Simulation summary

crystal & symmetry & case & theory & remark & result & experimental value \\
\hline
trigonal ScZrTaO6 & P-31c & - & SevenNet-0 (machine-learned potential) & - & polycrystalline shear modulus in the Voigt-Reuss-Hill approximation 71.03 GPa; Hill Young's modulus EH 184.4 GPa; elastic constant C11 299.0 GPa; elastic constant C12 143.6 GPa; elastic constant C13 103.8 GPa; elastic constant C33 161.3 GPa & - \\
tetragonal LaRuMnSi2 & I-4m2 & - & DFT-LDA & doubtful & polycrystalline shear modulus in the Voigt-Reuss-Hill approximation 62.87 GPa; Hill Young's modulus EH 163.4 GPa; elastic constant C11 224.8 GPa; elastic constant C12 104.5 GPa; elastic constant C13 109.7 GPa; elastic constant C33 150.4 GPa & - \\
LiVRuSi & F-43m & - & GGA-PBEsol & - & polycrystalline shear modulus in the Voigt-Reuss-Hill approximation 100.9 GPa; Hill Young's modulus EH 257.9 GPa; elastic constant C11 273.8 GPa; elastic constant C12 152.9 GPa; elastic constant C44 142.4 GPa; isotropic Poisson ratio (VRH) 0.278 & - \\
tetragonal AgAuZnSiTe4 & I-4 & - & PET-MAD-S 1.6 (machine-learned potential) & - & polycrystalline shear modulus in the Voigt-Reuss-Hill approximation 17.64 GPa; Hill Young's modulus EH 47.31 GPa; elastic constant C11 61.02 GPa; elastic constant C12 41.53 GPa; elastic constant C13 42.80 GPa; elastic constant C33 71.13 GPa & - \\
trigonal Co7PdNi2 & P3m1 & - & SevenNet-l3i5 (machine-learned potential) & - & polycrystalline shear modulus in the Voigt-Reuss-Hill approximation 72.56 GPa; Hill Young's modulus EH 195.5 GPa; elastic constant C11 329.1 GPa; elastic constant C12 196.4 GPa; elastic constant C13 125.5 GPa; elastic constant C33 363.9 GPa & - \\
monoclinic Mg2PbSnTe4 & P2/m & - & PET-OMat-S (machine-learned potential) & - & polycrystalline shear modulus in the Voigt-Reuss-Hill approximation 22.21 GPa; Hill Young's modulus EH 56.62 GPa; isotropic Poisson ratio (VRH) 0.275; longitudinal wave velocity of the polycrystalline aggregate 3.442 km/s; polycrystalline transverse sound velocity 1.919 km/s; Debye temperature from elastic constants 203.7 K & - \\
tetragonal Cs2SiCl5Br & I4mm & - & PET-MAD-S 1.6 (machine-learned potential) & - & polycrystalline shear modulus in the Voigt-Reuss-Hill approximation 6.46 GPa; Hill Young's modulus EH 16.26 GPa; elastic constant C11 22.15 GPa; elastic constant C12 4.63 GPa; elastic constant C13 7.90 GPa; elastic constant C33 15.90 GPa & - \\
tetragonal Sr4SbAsBr2 & I-4m2 & - & r²SCAN & - & polycrystalline shear modulus in the Voigt-Reuss-Hill approximation 18.36 GPa; Hill Young's modulus EH 45.19 GPa; elastic constant C11 78.50 GPa; elastic constant C12 15.69 GPa; elastic constant C13 12.46 GPa & - \\
YGaO3 & R3c & - & MACE-MPA-0 (machine-learned potential) & - & polycrystalline shear modulus in the Voigt-Reuss-Hill approximation 61.40 GPa; Hill Young's modulus EH 157.7 GPa; elastic constant C11 278.5 GPa; elastic constant C12 140.1 GPa; elastic constant C13 67.87 GPa; elastic constant C33 121.3 GPa & - \\
monoclinic MoWPt4 & C2/m & - & EAM (force field) & - & polycrystalline shear modulus in the Voigt-Reuss-Hill approximation 22.40 GPa; Hill Young's modulus EH 64.82 GPa; isotropic Poisson ratio (VRH) 0.447; longitudinal wave velocity of the polycrystalline aggregate 3.530 km/s; polycrystalline transverse sound velocity 1.097 km/s; Debye temperature from elastic constants 148.4 K & - \\
Te & Pm-3m & - & MACE-MPA-0 (machine-learned potential) & - & polycrystalline shear modulus in the Voigt-Reuss-Hill approximation 10.09 GPa; Hill Young's modulus EH 28.02 GPa; elastic constant C11 74.01 GPa; elastic constant C12 25.84 GPa; elastic constant C44 5.12 GPa; isotropic Poisson ratio (VRH) 0.389 & Te (A8, P3121): Young's modulus = 41.2 GPa; Te (hexagonal, P3121): Poisson's ratio = 0.33; Te (trigonal, P3121): shear modulus = 16 GPa \\
orthorhombic Al4PAs3 & Amm2 & on the lattice of Ga4PAs3 & r²SCAN & - & polycrystalline shear modulus in the Voigt-Reuss-Hill approximation 46.98 GPa; Hill Young's modulus EH 118.4 GPa; isotropic Poisson ratio (VRH) 0.260; longitudinal wave velocity of the polycrystalline aggregate 6.511 km/s; polycrystalline transverse sound velocity 3.708 km/s & - \\
rock salt InAs & - & - & PET-OMAD-S (machine-learned potential) & - & polycrystalline shear modulus in the Voigt-Reuss-Hill approximation 26.24 GPa; Hill Young's modulus EH 69.82 GPa; elastic constant C11 151.3 GPa; elastic constant C12 27.41 GPa; elastic constant C44 13.48 GPa; isotropic Poisson ratio (VRH) 0.331 & InAs (F-43m): shear modulus = 28 GPa, Young's modulus = 74 GPa, Poisson's ratio = 0.3 \\
Cd4Mg2SeTe5 & Cm & - & PET-OMAD-S (machine-learned potential) & - & polycrystalline shear modulus in the Voigt-Reuss-Hill approximation 12.69 GPa; Hill Young's modulus EH 34.34 GPa; isotropic Poisson ratio (VRH) 0.353; longitudinal wave velocity of the polycrystalline aggregate 3.302 km/s; polycrystalline transverse sound velocity 1.572 km/s; Debye temperature from elastic constants 164.5 K & - \\
rhombohedral Ni3Tl2SeS & R3m & on the lattice of Pd3Tl2SeS & MACE-MPA-0 (machine-learned potential) & - & polycrystalline shear modulus in the Voigt-Reuss-Hill approximation 8.63 GPa; Hill Young's modulus EH 21.92 GPa; elastic constant C11 25.65 GPa; elastic constant C12 12.33 GPa; elastic constant C13 10.39 GPa; elastic constant C33 25.23 GPa & - \\
trigonal NaLiCuF6 & P-31c & - & SevenNet-0 (machine-learned potential) & - & polycrystalline shear modulus in the Voigt-Reuss-Hill approximation 13.66 GPa; Hill Young's modulus EH 35.80 GPa; maximum phonon frequency at Γ (simulation cell) 461.3 cm⁻¹; E − E(P312 ordering) -3.128 meV atom⁻¹; isotropic Poisson ratio (VRH) 0.310; longitudinal wave velocity of the polycrystalline aggregate 3.995 km/s & - \\
Y2Ru3RhB4C2 & C222 & - & MACE-MPA-0 (machine-learned potential) & - & polycrystalline shear modulus in the Voigt-Reuss-Hill approximation 44.91 GPa; Hill Young's modulus EH 125.2 GPa; isotropic Poisson ratio (VRH) 0.394; longitudinal wave velocity of the polycrystalline aggregate 5.921 km/s; polycrystalline transverse sound velocity 2.479 km/s; Debye temperature from elastic constants 361.4 K & - \\
triclinic C6H11NO5 & P1 & - & rVV10 & - & polycrystalline shear modulus in the Voigt-Reuss-Hill approximation 10.87 GPa; Hill Young's modulus EH 28.49 GPa; isotropic Poisson ratio (VRH) 0.311 & - \\
trigonal Ga6Al2Se5S3 & P3m1 & - & PET-MAD-S 1.6+D3(BJ) (machine-learned potential) & - & polycrystalline shear modulus in the Voigt-Reuss-Hill approximation 21.06 GPa; Hill Young's modulus EH 52.91 GPa; elastic constant C11 108.4 GPa; elastic constant C12 31.14 GPa; elastic constant C13 10.56 GPa; elastic constant C33 43.77 GPa & - \\
orthorhombic Fe6Mn5Ni & Immm & - & MACE-MPA-0 (machine-learned potential) & - & polycrystalline shear modulus in the Voigt-Reuss-Hill approximation 89.47 GPa; Hill Young's modulus EH 214.6 GPa; isotropic Poisson ratio (VRH) 0.199; longitudinal wave velocity of the polycrystalline aggregate 5.325 km/s; polycrystalline transverse sound velocity 3.264 km/s; Debye temperature from elastic constants 482.1 K & - \\
tetragonal Cu3VSe2Te2 & I-4m2 & - & MACE-MPA-0 (machine-learned potential) & - & polycrystalline shear modulus in the Voigt-Reuss-Hill approximation 19.43 GPa; Hill Young's modulus EH 47.42 GPa; maximum phonon frequency at Γ (simulation cell) 315.6 cm⁻¹; E − E(Cmm2 ordering) 5.442 meV atom⁻¹; isotropic Poisson ratio (VRH) 0.220; longitudinal wave velocity of the polycrystalline aggregate 3.124 km/s & - \\
NiAs-type PtSb & - & - & PET-OMat-S (machine-learned potential) & - & polycrystalline shear modulus in the Voigt-Reuss-Hill approximation 23.76 GPa; Hill Young's modulus EH 66.82 GPa; elastic constant C11 149.9 GPa; elastic constant C12 96.37 GPa; elastic constant C13 100.4 GPa; elastic constant C33 173.2 GPa & - \\
Ir10CuPd & P-6m2 & - & MACE-MPA-0 (machine-learned potential) & - & polycrystalline shear modulus in the Voigt-Reuss-Hill approximation 123.5 GPa; Hill Young's modulus EH 329.4 GPa; elastic constant C11 596.0 GPa; elastic constant C12 252.8 GPa; elastic constant C13 211.8 GPa; elastic constant C33 461.8 GPa & - \\
orthorhombic CuNbMo14 & Cmmm & - & MACE-MPA-0 (machine-learned potential) & - & polycrystalline shear modulus in the Voigt-Reuss-Hill approximation 94.41 GPa; Hill Young's modulus EH 254.7 GPa; isotropic Poisson ratio (VRH) 0.349; longitudinal wave velocity of the polycrystalline aggregate 6.412 km/s; polycrystalline transverse sound velocity 3.087 km/s; Debye temperature from elastic constants 412.5 K & - \\